- 3C-SiC [F-43m], Cu on C's site, charge +3, Cu relaxed off the site, like an interstitial beside a vacancy: PBEsol (remark: from a small supercell, whose images affect the defect strongly) on-site force constant of Cu along the softest direction 8.8 eV/Å², on-site force constant of Cu along the intermediate principal axis 14.2 eV/Å², on-site force constant of Cu along the stiffest direction 14.2 eV/Å²